[PET-OMat-S+D3(BJ) (machine-learned potential)] trigonal Cd5 Mg1 Se4 Te2 (No. 156): shear modulus (Hill average) = 13.22 GPa, Young's modulus (Hill average) = 36.17 GPa, elastic constant C11 = 63.78 GPa, elastic constant C12 = 38.80 GPa, elastic constant C13 = 33.00 GPa, elastic constant C33 = 72.11 GPa
[SevenNet-0 (machine-learned potential)] trigonal Cd5 Hg1 S4 Se2 (No. 156): shear modulus (Hill average) = 13.79 GPa, Young's modulus (Hill average) = 37.73 GPa, elastic constant C11 = 67.05 GPa, elastic constant C12 = 41.08 GPa, elastic constant C13 = 34.49 GPa, elastic constant C33 = 75.26 GPa
[PET-OMat-S (machine-learned potential)] trigonal C3 N3 Ta4 V2 (No. 156), on the lattice of V2W4C3N3: shear modulus (Hill average) = 206.2 GPa, Young's modulus (Hill average) = 523.5 GPa, elastic constant C11 = 654.3 GPa, elastic constant C12 = 230.6 GPa, elastic constant C13 = 211.8 GPa, elastic constant C33 = 802.1 GPa
[EAM (force field)] Ni7Al2 (P-3m1): shear modulus (Hill average) = 29.80 GPa, Young's modulus (Hill average) = 82.34 GPa, elastic constant C11 = 204.1 GPa, elastic constant C12 = 86.60 GPa, elastic constant C13 = 59.97 GPa, elastic constant C33 = 221.1 GPa
[MACE-MPA-0 (machine-learned potential)] triclinic aluminum gold oxide (Al₃AuO₆) (No. 2): shear modulus (Hill average) = 74.35 GPa, Young's modulus (Hill average) = 194.1 GPa, Poisson's ratio (Hill average) = 0.305, longitudinal speed of sound in a polycrystal = 6.680 km/s, transverse speed of sound in a polycrystal = 3.538 km/s, elastic Debye temperature = 538.5 K
[PET-OMat-S (machine-learned potential)] Mo4AlGeC2 (P-6m2): shear modulus (Hill average) = 81.88 GPa, Young's modulus (Hill average) = 215.3 GPa, elastic constant C11 = 283.4 GPa, elastic constant C12 = 117.9 GPa, elastic constant C13 = 168.7 GPa, elastic constant C33 = 275.6 GPa
[SevenNet-l3i5 (machine-learned potential)] LuCu6O8 (Fm-3m): shear modulus (Hill average) = 34.43 GPa, Young's modulus (Hill average) = 95.47 GPa, elastic constant C11 = 182.0 GPa, elastic constant C12 = 119.3 GPa, elastic constant C44 = 36.61 GPa, Poisson's ratio (Hill average) = 0.387
[EAM (force field)] tetragonal intermetallic Co₄Cu₃ (No. 139): shear modulus (Hill average) = 59.02 GPa, Young's modulus (Hill average) = 155.6 GPa, elastic constant C11 = 252.2 GPa, elastic constant C12 = 59.97 GPa, elastic constant C13 = 120.0 GPa, elastic constant C33 = 179.8 GPa